Relaxed structures from a DFT study of these cases:
- C on O's site with added F near the interface of amorphous HfO2 on amorphous InGaZnO4
- C on O's site near the interface of amorphous HfO2 on amorphous InGaZnO4

They can include metastable forms and reference structures, such as a clean host or a free molecule. Learned potentials proposed many of the starting structures, and made any amorphous part.

A periodic cell (CFGa20Hf40In20O159Zn20, charge +3), relaxed in r2SCAN:
261
Lattice="11 0 0 0 11 0 0 0 26.3517" pbc="T T T"
O 7.903 1.045 0.069
O 6.059 8.382 0.112
In 1.746 9.296 0.246
O 5.239 0.076 0.428
O 4.406 5.656 0.436
Ga 0.848 4.359 0.682
O 3.446 8.232 0.68
O 10.308 5.544 0.782
In 9.573 2.121 0.903
Zn 5.269 2.009 1
O 0.222 7.9 1.179
O 7.628 9.758 1.541
Zn 6.977 7.478 1.585
O 7.154 5.401 1.742
In 1.889 1.046 1.829
In 4.896 9.565 1.787
O 0.761 2.847 1.938
In 9.7 9.507 1.897
O 0.78 10.245 1.87
O 1.805 5.403 1.963
Zn 7.314 0.588 2.083
O 3.654 2.191 2.132
Ga 9.003 5.492 2.155
In 3.663 6.556 2.164
O 6.618 2.378 2.412
O 8.736 7.402 2.381
O 9.318 0.791 2.609
O 9.214 3.648 2.596
Ga 0.702 6.817 2.6
O 3.262 10.527 2.681
Zn 2.897 3.786 2.823
O 5.337 7.739 2.771
Zn 6.192 4.161 2.968
O 2.085 7.798 3.284
O 5.834 10.86 3.38
O 4.481 4.835 3.459
Ga 1.798 9.668 3.525
Zn 4.283 1.033 3.645
O 10.438 5.923 3.642
In 0.076 3.834 3.72
Zn 8.202 2.463 3.892
O 1.272 0.635 4.039
O 10.31 9.217 3.952
In 10.244 0.316 4.527
O 1.936 4.023 4.524
In 9.111 7.549 4.597
In 5.839 7.279 4.711
Ga 6.839 10.412 4.812
O 7.506 6.028 4.916
O 6.804 3.289 5.042
O 7.327 8.703 4.955
O 10.153 2.624 5.099
O 8.198 0.68 5.161
O 3.922 6.655 5.192
O 3.801 1.947 5.338
O 2.567 9.633 5.256
In 3.654 4.576 5.508
In 2.14 0.642 5.996
Ga 3.089 8.06 5.987
Zn 5.522 2.139 6.073
Ga 7.206 4.693 6.151
O 5.946 0.112 6.295
O 0.133 10.593 6.37
O 9.83 7.473 6.596
O 4.817 8.492 6.738
Ga 10.65 3.111 6.814
Zn 0.313 8.711 6.829
O 5.541 5.039 6.941
Ga 7.787 0.965 7.008
O 1.803 7.523 7.132
O 1.04 1.948 7.373
O 3.086 4.429 7.546
O 0.035 4.796 7.452
Ga 4.853 10.176 7.468
O 9.259 2.128 7.599
O 8.373 4.776 7.568
Zn 5.62 6.987 7.618
O 6.581 2.214 7.733
Ga 9.664 6.09 7.762
O 8.502 10.495 7.847
O 3.147 10.819 7.763
Zn 1.698 5.772 7.89
In 10.456 0.318 8.182
Zn 2.296 2.851 8.491
O 7.27 7.264 8.577
Ga 4.777 4.479 8.671
O 0.578 9.499 8.891
O 5.778 10.369 9.033
In 8.114 3.249 9.071
In 7.575 9.207 9.147
O 4.6 6.352 9.183
O 4.154 2.788 9.267
Ga 2.295 10.187 9.322
Zn 5.636 1.363 9.38
O 10.105 6.65 9.54
O 2.017 6.059 9.836
O 6.348 4.437 9.891
O 9.918 1.071 9.959
O 3.541 9.007 10.031
Ga 10.771 8.367 10.168
O 2.022 0.687 10.31
O 1.382 3.177 10.28
Ga 3.333 7.207 10.347
O 7.249 1.83 10.379
In 6.426 6.515 10.422
O 9.17 9.263 10.63
Zn 0.405 1.631 10.907
O 9.063 3.808 10.938
Ga 9.638 5.536 11.034
O 6.434 8.677 10.99
Ga 4.944 9.906 11.047
O 4.861 0.74 11.133
Ga 1.607 4.8 11.076
In 3.354 2.14 11.164
In 8.55 0.567 11.389
O 1.102 8.125 11.363
Zn 6.824 3.275 11.675
O 8.161 6.432 11.675
O 4.52 6.769 11.814
O 3.148 4.18 11.92
O 0.167 5.351 12.072
In 8.249 8.468 12.46
O 1.665 10.358 12.522
O 10.337 1.05 12.619
Ga 4.365 5.199 12.763
O 4.353 9.512 12.779
O 7.659 10.458 12.927
O 6.004 4.405 13.027
C 1.538 0.332 13.079
O 7.721 2.094 13.058
In 9.627 2.931 13.246
Ga 0.908 8.232 13.167
F 3.465 1.946 13.325
Zn 5.36 8.029 13.326
O 10.157 8.735 13.434
Zn 7.507 5.723 13.619
O 1.784 6.618 13.655
O 0.798 3.284 13.909
O 9.351 4.889 13.873
O 7.055 7.571 13.883
Zn 10.027 10.535 14.032
Hf 0.433 5.232 14.22
Hf 7.127 0.715 14.455
Zn 3.72 9.968 14.463
O 4.192 5.591 14.586
Hf 1.983 1.824 14.843
O 1.822 8.814 14.785
O 0.438 0.123 15.291
O 5.899 2.208 15.306
O 4.535 8.289 15.326
O 8.725 0.183 15.415
Hf 2.9 7.055 15.37
O 9.224 2.786 15.456
Hf 5.352 4.145 15.479
O 7.099 5.104 15.531
O 3.084 0.26 15.674
O 5.79 10.677 15.652
O 10.357 6.099 15.771
O 3.414 2.933 15.865
O 1.778 5.386 15.972
Hf 8.988 4.638 16.137
O 0.894 2.236 16.439
Hf 10.07 1.292 16.556
Hf 4.675 1.236 16.673
Hf 1.071 9.677 16.744
Hf 5.806 8.92 16.831
O 7.466 7.894 16.999
O 2.243 7.815 17.164
O 10.672 8.216 17.219
O 5.332 4.343 17.43
O 10.839 4.3 17.479
Hf 0.556 6.369 17.492
Hf 1.944 3.47 17.642
O 10.45 10.654 17.752
O 8.211 4.747 17.933
O 4.967 7.402 17.895
O 5.98 1.512 18.113
O 2.212 10.357 18.193
O 9.345 1.978 18.284
O 3.492 2.177 18.264
Hf 6.665 6.105 18.255
Hf 8.941 8.696 18.261
O 4.984 10.012 18.357
O 7.857 10.349 18.567
O 2.063 5.269 18.652
Hf 3.431 8.551 19.042
O 1.094 2.386 19.076
Hf 5.247 3.22 19.261
Hf 9.947 3.757 19.279
O 10.532 6.108 19.285
O 8.038 7.19 19.339
Hf 9.659 0.405 19.655
Hf 2.537 0.886 19.734
O 1.57 7.86 19.722
Hf 6.335 0.27 19.829
O 5.777 5.301 19.789
O 9.936 9.109 19.975
O 6.838 2.51 20.265
O 4.564 1.288 20.388
O 8.607 4.691 20.435
Hf 1.344 5.864 20.472
O 0.526 0.194 20.561
O 4.204 7.619 20.636
O 3 9.972 20.564
O 9.717 2.201 20.743
O 4.097 3.821 20.803
O 8.111 0.183 20.949
O 0.328 4.182 20.864
Hf 9.224 6.544 20.971
Hf 0.712 9.182 21.118
O 5.998 9.884 21.414
O 2.297 1.954 21.488
Hf 4.649 5.724 21.63
Hf 7.612 3.565 21.817
O 0.103 7.056 21.77
Hf 0.398 2.294 21.874
O 7.996 7.793 21.928
O 2.537 5.972 22.038
O 6.503 5.207 22.285
Hf 4.172 9.219 22.256
Hf 4.15 2.337 22.358
Hf 7.919 9.752 22.422
O 2.077 8.717 22.595
O 10.103 9.562 22.578
O 4.061 0.211 22.837
O 8.907 5.473 22.813
O 6.189 2.456 22.913
O 5.076 7.373 23.073
O 4.147 4.299 23.216
O 8.772 2.827 23.313
O 0.577 0.826 23.438
O 0.447 3.409 23.539
Hf 1.533 6.999 23.513
Hf 7.239 6.702 23.579
O 8.53 0.065 24.039
O 7.215 8.756 24.113
O 3.3 2.119 24.323
Hf 9.696 4.399 24.401
Hf 10.411 10.424 24.41
O 6.147 0.302 24.542
O 3.972 9.246 24.501
Hf 7.32 1.995 24.606
O 0.087 6.019 24.577
O 2.943 6.344 24.737
Hf 4.151 0.223 24.869
O 5.894 5.834 24.895
O 0.631 8.609 24.905
Hf 1.216 2.052 24.982
Hf 3.992 4.32 25.185
O 8.514 6.373 25.198
Hf 4.589 7.409 25.314
O 8.207 3.638 25.625
O 5.574 3.058 25.742
Hf 7.277 10.021 25.792
O 10.841 0.77 25.942
O 10.737 3.288 25.909
Hf 10.167 7.266 25.875
O 9.314 9.229 25.93
O 2.239 3.7 25.995
O 2.398 0.35 26.085
Zn 6.769 4.781 26.3

A periodic cell (CFGa20Hf40In20O159Zn20, charge +1), relaxed in r2SCAN:
261
Lattice="11 0 0 0 11 0 0 0 26.3517" pbc="T T T"
O 7.938 1.067 0.077
O 6.084 8.369 0.124
In 1.774 9.281 0.244
O 5.276 0.057 0.43
O 4.417 5.649 0.44
Ga 0.845 4.346 0.671
O 3.47 8.216 0.688
O 10.311 5.529 0.762
In 9.639 2.069 0.943
Zn 5.315 1.993 1.01
O 0.233 7.883 1.184
O 7.655 9.759 1.54
Zn 6.989 7.458 1.608
In 1.914 1.027 1.833
O 7.168 5.379 1.757
In 4.93 9.548 1.799
O 0.751 2.81 1.909
O 1.814 5.382 1.949
In 9.722 9.49 1.929
O 0.807 10.222 1.865
Zn 7.362 0.585 2.114
O 3.674 2.176 2.11
Ga 9.021 5.47 2.144
In 3.695 6.53 2.196
O 6.633 2.353 2.448
O 8.752 7.381 2.384
O 9.364 0.733 2.632
O 9.23 3.624 2.579
Ga 0.723 6.798 2.6
O 3.292 10.523 2.665
Zn 2.941 3.775 2.809
O 5.361 7.725 2.797
Zn 6.242 4.138 3.03
O 2.108 7.781 3.267
O 5.865 10.841 3.382
O 4.51 4.8 3.452
Ga 1.828 9.657 3.515
Zn 4.332 1.037 3.636
O 10.453 5.895 3.628
In 0.101 3.808 3.71
O 1.288 0.616 4.03
Zn 8.257 2.465 3.966
O 10.339 9.178 3.977
O 1.964 4.001 4.482
In 10.28 0.273 4.597
In 9.119 7.503 4.613
In 5.837 7.272 4.768
Ga 6.881 10.393 4.811
O 7.356 8.68 4.91
O 7.493 5.998 4.968
O 10.104 2.62 5.054
O 6.821 3.275 5.074
O 3.908 6.6 5.146
O 8.238 0.644 5.195
O 2.624 9.62 5.212
O 3.865 1.949 5.323
In 3.667 4.51 5.537
Ga 3.074 8.019 5.932
In 2.183 0.628 5.986
Zn 5.574 2.079 6.116
Ga 7.178 4.67 6.223
O 5.998 0.056 6.299
O 0.178 10.6 6.44
O 9.76 7.447 6.623
O 4.843 8.419 6.68
Ga 10.635 3.104 6.774
Zn 0.25 8.683 6.863
O 5.501 4.995 6.981
O 1.758 7.456 7.01
Ga 7.862 0.887 7.074
O 1.096 2.041 7.17
O 10.99 4.818 7.326
Ga 4.921 10.093 7.461
O 9.304 2.099 7.613
O 3.057 4.358 7.553
O 8.33 4.718 7.653
Zn 5.551 6.932 7.681
O 3.216 10.729 7.677
O 6.608 2.122 7.781
Zn 1.68 5.717 7.821
Ga 9.62 6.043 7.776
O 8.627 10.456 7.915
In 10.607 0.355 8.346
Zn 2.211 2.728 8.567
O 7.207 7.255 8.614
Ga 4.666 4.462 8.759
O 0.548 9.276 8.826
O 5.833 10.33 9.021
In 8.107 3.137 9.143
O 4.495 6.341 9.226
In 7.636 9.179 9.19
Ga 2.254 10.097 9.178
Zn 5.487 1.36 9.406
O 4.031 2.796 9.413
O 1.498 0.688 9.588
O 10.049 6.558 9.563
O 1.92 6.036 9.757
O 6.28 4.448 9.933
O 3.51 8.977 9.939
O 9.742 1.193 10.025
O 1.119 3.228 10.179
Ga 10.815 8.231 10.174
Ga 3.146 7.223 10.412
O 7.051 1.847 10.469
In 6.328 6.531 10.456
O 9.233 9.151 10.656
O 4.52 0.616 10.953
Zn 0.366 1.588 10.994
O 8.929 3.805 11.047
Ga 1.481 4.791 11.006
O 6.418 8.681 11.027
Ga 4.885 9.84 11.002
Ga 9.527 5.525 11.076
In 3.086 2.067 11.331
O 1.251 8.051 11.308
In 8.434 0.669 11.482
Zn 6.738 3.352 11.716
O 8.076 6.449 11.722
O 4.429 6.795 11.829
O 2.998 4.232 11.929
O 0.094 5.406 12.067
O 1.61 10.459 12.329
In 8.284 8.507 12.493
O 10.261 1.103 12.676
O 4.283 9.48 12.75
C 1.814 0.577 12.765
Ga 4.251 5.216 12.761
O 7.582 10.482 12.968
O 7.675 2.144 13.102
O 5.92 4.462 13.094
Ga 1.052 8.47 13.094
In 9.604 2.993 13.246
Zn 5.367 8.078 13.338
O 10.244 8.787 13.381
F 3.716 2.168 13.516
Zn 7.455 5.786 13.66
O 1.75 6.745 13.672
O 0.777 3.37 13.932
O 9.303 4.934 13.906
O 7.062 7.65 13.929
Zn 10.184 10.593 13.984
Hf 0.41 5.326 14.19
Zn 3.618 10.039 14.39
Hf 7.202 0.753 14.531
O 4.159 5.649 14.594
Hf 2.018 1.815 14.733
O 1.874 8.921 14.812
O 0.504 0.151 15.318
O 5.964 2.273 15.344
O 4.531 8.368 15.331
O 8.824 0.161 15.413
Hf 2.899 7.115 15.358
O 9.179 2.78 15.472
Hf 5.323 4.18 15.451
O 7.075 5.179 15.594
O 3.16 0.337 15.677
O 5.86 10.741 15.731
O 10.332 6.121 15.79
O 3.448 3.015 15.916
O 1.766 5.447 15.955
Hf 8.979 4.644 16.134
O 0.937 2.269 16.374
Hf 10.133 1.316 16.537
Hf 4.694 1.327 16.648
Hf 5.809 8.95 16.825
Hf 1.09 9.706 16.752
O 7.462 7.913 16.999
O 2.242 7.838 17.173
O 10.682 8.24 17.218
O 5.361 4.349 17.436
O 10.85 4.302 17.468
Hf 0.564 6.381 17.471
Hf 1.969 3.474 17.591
O 10.501 10.691 17.771
O 4.959 7.398 17.869
O 8.233 4.738 17.951
O 5.985 1.504 18.14
Hf 6.656 6.094 18.201
O 2.273 10.366 18.191
O 9.359 1.985 18.273
O 3.519 2.205 18.283
Hf 8.949 8.692 18.257
O 5.053 9.958 18.453
O 2.073 5.273 18.636
O 7.901 10.362 18.57
O 1.117 2.361 19.036
Hf 3.453 8.551 19.037
Hf 5.269 3.23 19.257
Hf 9.951 3.76 19.256
O 10.548 6.114 19.281
O 8.045 7.182 19.319
Hf 9.665 0.417 19.636
Hf 2.549 0.9 19.721
O 1.589 7.863 19.731
Hf 6.333 0.25 19.818
O 5.789 5.324 19.776
O 9.953 9.082 19.976
O 6.858 2.533 20.271
O 4.58 1.287 20.405
O 8.638 4.7 20.446
Hf 1.355 5.857 20.451
O 0.532 0.195 20.562
O 4.221 7.625 20.641
O 2.998 9.972 20.578
O 9.727 2.204 20.731
O 4.122 3.826 20.808
O 0.354 4.167 20.843
O 8.119 0.177 20.947
Hf 9.233 6.562 20.951
Hf 0.731 9.184 21.111
O 6.009 9.883 21.441
O 2.308 1.962 21.487
Hf 4.667 5.731 21.618
Hf 7.633 3.573 21.815
O 0.116 7.047 21.769
Hf 0.405 2.293 21.864
O 8.002 7.801 21.928
O 2.55 5.967 22.024
O 6.516 5.213 22.281
Hf 4.18 9.221 22.257
Hf 4.167 2.338 22.354
Hf 7.928 9.759 22.425
O 2.086 8.713 22.605
O 10.117 9.557 22.583
O 4.072 0.213 22.847
O 8.915 5.481 22.815
O 6.209 2.465 22.922
O 5.086 7.375 23.076
O 4.161 4.3 23.218
O 8.811 2.813 23.293
O 0.589 0.823 23.436
O 0.469 3.408 23.533
Hf 1.546 6.986 23.497
Hf 7.25 6.707 23.58
O 8.55 0.07 24.045
O 7.223 8.764 24.12
O 3.314 2.122 24.326
Hf 9.705 4.404 24.39
Hf 10.429 10.413 24.41
O 6.17 0.312 24.549
O 3.992 9.249 24.512
Hf 7.357 1.999 24.597
O 0.102 6.017 24.575
O 2.957 6.344 24.733
Hf 4.174 0.227 24.875
O 5.905 5.837 24.898
O 0.65 8.605 24.908
Hf 1.227 2.047 24.974
Hf 3.999 4.314 25.183
O 8.527 6.404 25.193
Hf 4.602 7.406 25.323
O 8.175 3.685 25.556
O 5.574 3.055 25.757
Hf 7.295 10.024 25.802
O 10.876 0.751 25.945
O 10.723 3.267 25.898
Hf 10.184 7.269 25.873
O 9.333 9.23 25.929
O 2.235 3.702 25.981
O 2.424 0.342 26.084
Zn 6.747 4.776 26.319

A periodic cell (CFGa20Hf40In20O159Zn20, charge +1), relaxed in r2SCAN:
261
Lattice="11 0 0 0 11 0 0 0 26.3517" pbc="T T T"
O 7.865 1.015 0.055
O 6.052 8.383 0.077
In 1.724 9.306 0.231
O 5.182 0.071 0.458
O 4.367 5.708 0.46
Ga 0.865 4.353 0.732
O 3.435 8.263 0.694
In 9.495 2.166 0.897
O 10.353 5.589 0.879
Zn 5.248 2.005 0.999
O 0.216 7.96 1.12
O 7.612 9.751 1.528
Zn 7.013 7.526 1.57
O 7.192 5.437 1.694
In 4.844 9.565 1.821
O 0.749 10.295 1.837
In 1.885 1.049 1.897
In 9.695 9.573 1.856
O 0.807 2.88 2.016
O 1.841 5.403 1.977
Zn 7.279 0.575 2.063
O 3.672 2.15 2.172
In 3.648 6.604 2.246
O 6.658 2.407 2.349
Ga 8.998 5.521 2.258
O 8.808 7.466 2.308
Ga 0.662 6.793 2.486
O 9.28 0.814 2.6
O 9.234 3.661 2.651
Zn 2.911 3.76 2.85
O 5.399 7.75 2.752
O 3.211 10.46 2.814
Zn 6.197 4.192 2.852
O 1.983 7.845 3.165
O 4.512 4.835 3.407
O 5.852 10.854 3.381
O 10.473 5.946 3.65
Ga 1.62 9.645 3.554
Zn 4.251 0.952 3.689
In 0.111 3.866 3.807
Zn 8.145 2.472 3.859
O 10.363 9.299 3.927
O 1.231 0.656 4.053
O 7.739 5.997 4.535
In 9.177 7.619 4.547
In 10.202 0.4 4.555
O 2.008 4.032 4.57
In 5.876 7.205 4.7
O 3.757 6.827 4.838
Ga 6.862 10.408 4.82
O 6.768 3.297 5.035
O 7.343 8.688 4.992
O 8.171 0.739 5.172
O 10.18 2.63 5.169
O 3.758 1.781 5.349
O 2.136 9.498 5.4
In 3.727 4.8 5.451
Ga 7.298 4.823 5.891
In 2.045 0.678 6.033
Ga 3.039 8.019 5.987
Zn 5.426 2.211 6.067
O 5.974 0.154 6.273
O 5.683 5.652 6.272
O 0.007 10.739 6.423
O 9.911 7.546 6.546
O 4.765 8.521 6.635
Zn 0.448 8.8 6.701
Ga 10.652 3.061 6.904
Ga 7.737 1.053 7.033
O 1.861 7.407 7.237
O 0.091 4.797 7.253
O 8.349 4.859 7.404
Ga 4.854 10.199 7.372
O 1.034 1.945 7.521
O 3.385 4.467 7.468
Ga 9.754 6.069 7.601
Zn 5.631 7.049 7.621
O 6.461 2.281 7.723
O 3.168 10.848 7.712
O 9.209 2.197 7.76
Zn 1.78 5.572 7.845
O 8.496 10.614 7.877
In 10.433 0.375 8.331
O 7.276 7.264 8.579
O 0.624 9.494 8.753
O 5.834 10.374 8.91
Zn 2.159 2.4 9.029
In 7.875 3.469 8.978
Ga 4.275 4.616 9.141
In 7.691 9.184 9.053
O 4.614 6.562 9.189
Ga 2.303 10.189 9.248
Zn 5.431 1.565 9.424
O 10.223 6.45 9.389
O 3.933 2.844 9.665
O 2.469 5.53 9.791
O 6.134 4.549 9.909
Ga 10.86 8.179 9.856
O 3.563 9.047 9.981
O 2.028 0.694 10.208
O 10.059 0.77 10.284
O 7.117 1.99 10.308
Ga 3.203 7.225 10.325
O 0.915 3.193 10.359
O 9.303 8.973 10.409
In 6.396 6.616 10.455
Ga 5.092 9.909 10.626
O 1.37 7.76 10.841
O 8.868 3.868 10.884
Ga 9.647 5.512 10.987
O 6.526 8.796 10.972
O 4.925 0.616 11.114
Zn 0.536 1.498 11.24
Ga 1.602 4.631 11.182
In 8.365 0.782 11.357
O 8.18 6.455 11.591
Zn 6.832 3.463 11.69
O 4.488 6.977 11.845
In 3.385 1.81 11.904
O 0.186 5.52 12.031
O 3.064 4.302 12.216
In 8.423 8.48 12.337
Ga 1.161 8.146 12.661
Ga 4.32 5.399 12.822
C 2.325 9.698 12.868
O 3.611 9.656 12.949
O 7.709 2.071 13.001
O 8.415 10.515 12.968
O 10.752 1.321 13.05
O 5.986 4.556 13.058
O 10.434 8.522 13.118
O 1.716 10.785 13.09
In 9.576 3.005 13.349
Zn 5.323 8.236 13.425
F 5.913 10.36 13.397
Zn 7.5 5.866 13.677
O 1.886 6.794 13.71
O 7.095 7.72 13.716
Zn 10.272 10.387 13.722
O 9.312 4.97 13.862
O 0.774 3.507 14.001
Hf 0.44 5.423 14.202
Hf 1.464 1.544 14.44
Hf 7.03 0.657 14.454
O 4.294 5.798 14.648
Zn 3.846 10.082 14.931
O 5.908 2.29 15.191
O 2.032 8.958 15.209
O 0.224 10.937 15.34
O 3.049 0.704 15.426
O 4.697 8.383 15.375
O 9.126 2.777 15.471
Hf 5.344 4.243 15.451
Hf 2.967 7.181 15.497
O 8.475 0.153 15.6
O 7.124 5.231 15.599
O 10.331 6.123 15.796
O 1.766 5.491 15.95
O 5.649 10.812 15.905
O 3.548 3.268 15.979
Hf 8.988 4.648 16.142
O 0.809 2.127 16.245
Hf 9.91 1.204 16.535
Hf 4.57 1.508 16.594
Hf 0.982 9.601 16.823
O 7.481 7.78 16.99
Hf 5.959 9.092 17.098
O 10.644 8.14 17.292
Hf 1.874 3.409 17.442
O 10.838 4.247 17.426
O 2.257 7.71 17.364
O 5.479 4.375 17.454
Hf 0.567 6.313 17.502
O 10.255 10.59 17.809
O 8.284 4.724 17.971
O 5.015 7.482 17.953
O 5.881 1.543 18.123
Hf 6.671 6.073 18.187
O 2.174 10.386 18.171
O 9.283 1.944 18.303
O 3.424 2.232 18.265
Hf 8.898 8.642 18.268
O 7.438 10.054 18.36
O 2.034 5.141 18.642
O 4.863 9.996 18.619
O 1.009 2.291 18.955
Hf 3.413 8.521 19.082
Hf 5.212 3.267 19.262
Hf 9.956 3.717 19.255
O 10.547 6.02 19.312
O 8.064 7.131 19.351
Hf 9.73 0.416 19.685
Hf 2.487 0.899 19.703
Hf 6.203 0.252 19.77
O 5.759 5.332 19.793
O 1.544 7.811 19.794
O 9.905 9.117 19.98
O 6.78 2.539 20.278
O 4.498 1.299 20.403
O 8.645 4.643 20.479
Hf 1.352 5.785 20.458
O 0.528 0.195 20.611
O 2.885 9.954 20.607
O 4.179 7.615 20.691
O 8.065 0.08 20.752
O 9.703 2.173 20.775
O 4.071 3.847 20.828
O 0.342 4.112 20.875
Hf 9.219 6.51 20.981
Hf 0.717 9.151 21.133
O 2.259 1.985 21.466
O 5.956 9.908 21.477
Hf 4.633 5.73 21.638
Hf 7.564 3.569 21.812
O 0.083 7.012 21.791
Hf 0.373 2.273 21.912
O 7.968 7.777 21.916
O 2.516 5.948 22.052
O 6.484 5.214 22.299
Hf 4.127 9.223 22.283
Hf 4.106 2.342 22.362
Hf 7.887 9.742 22.363
O 2.045 8.69 22.637
O 10.078 9.575 22.566
O 4.003 0.212 22.852
O 6.15 2.436 22.922
O 8.883 5.492 22.857
O 5.064 7.386 23.112
O 4.133 4.294 23.245
O 8.73 2.838 23.311
O 0.584 0.816 23.47
Hf 1.492 6.968 23.51
O 0.408 3.399 23.579
Hf 7.211 6.714 23.592
O 8.486 0.095 23.976
O 7.237 8.765 24.088
O 3.262 2.114 24.328
Hf 9.684 4.378 24.402
Hf 10.364 10.428 24.395
O 3.92 9.252 24.526
O 6.098 0.293 24.562
Hf 7.289 1.972 24.596
O 0.043 6.011 24.609
O 2.909 6.337 24.744
Hf 4.106 0.228 24.881
O 5.859 5.82 24.902
O 0.58 8.614 24.895
Hf 1.193 2.046 25.029
Hf 3.991 4.337 25.213
O 8.46 6.342 25.251
Hf 4.549 7.402 25.348
O 8.229 3.578 25.664
O 5.567 3.062 25.75
Hf 7.242 10.007 25.778
O 10.768 0.793 25.933
Hf 10.124 7.268 25.89
O 9.274 9.243 25.904
O 10.738 3.317 25.965
O 2.245 3.683 26.028
O 2.361 0.376 26.114
Zn 6.838 4.819 26.257
